Simulation summary

[LDA] wz-AlN with a cation-site La concentration of 33.3%, (0001)-oriented film at +3% biaxial strain, single Al32La16N48 special quasirandom structure, monodomain (remark: the same calculation in r2SCAN+rVV10 missed its lab check): effective piezoelectric coefficient d33,f of a clamped film along the film normal = 7.54 pm/V
[optB86b-vdW on r2SCAN geometries] Ta2C (space group P-3m1), Ta migration by the vacancy mechanism, self-diffusion (remark: not checked against measurements; activation energies built on it missed their lab check): Em in the (001) plane = 2.97 eV, upper bound on the migration barrier for three-dimensional diffusion = 5.74 eV